1. GdAuOSe (Cmme, #67): r2SCAN hole mass (along b) 0.16 m_e, hole mass (along a) 0.84 m_e, hole mass (along c) 7.3 m_e
2. K₃Ce₃NpS₈ (R3̄m, #166): r2SCAN+rVV10 volume 29.4 Å³/atom
3. KCo₅S₈ (C2/m, #12): r2SCAN elastic constant (C11) 150 GPa, elastic constant (C12) 51.5 GPa, elastic constant (C13) 45.9 GPa, elastic constant (C22) 206 GPa, elastic constant (C23) 56.9 GPa, elastic constant (C33) 132 GPa
4. YbCN₃H₃ (P6₃/m, #176): r2SCAN sunlight absorbed by an opaque piece 86 %, daylight through a 10 nm film 83 %, width of hyperbolic range 0.00 eV, mean interband ε2 from 800 to 2500 nm 1.5
5. ZrFe₂Zn₂₀ (Fd3̄m, #227): r2SCAN bulk modulus 104 GPa
6. GeRuSe (Pmn21): r2SCAN nearest neighbours (Ge–Ru) 2.42 Å, nearest neighbours (Ru–Se) 2.43 Å
7. K4TlF5 (I4/m): r2SCAN nearest neighbours (K–F) 2.63 Å, nearest neighbours (Tl–F) 2.69 Å
8. Na₂VO₂(PO₄) (P2₁/c, #14): r2SCAN energy above hull 0.0 meV/atom, cohesive energy 5.18 eV/atom, density 2.76 g/cm³
9. Na₂LiTl₃I₆ (C2/m, #12): r2SCAN+rVV10 electrons per atom (filled shells, Tl 6s) 2.0, band centre from the valence band top (filled shells, Tl 6s) -4.32 eV, electrons per atom (filled shells, Tl 6p) 0.9, electrons per atom (filled shells, I 5p) 5.5, band centre from the valence band top (filled shells, I 5p) -1.84 eV
10. Mg₂SnVO₆ (P1, #1): r2SCAN+U elastic constant (C11) 326 GPa, elastic constant (C12) 125 GPa, elastic constant (C13) 107 GPa, elastic constant (C22) 311 GPa, elastic constant (C23) 113 GPa, elastic constant (C33) 300 GPa
11. Mn₄TiS₈ (R3̄m, #166): r2SCAN energy of formation -0.98 eV/atom
12. FeCo₅ (Cmmm, #65): r2SCAN width of hyperbolic range 0.00 eV, mean interband ε2 from 800 to 2500 nm 30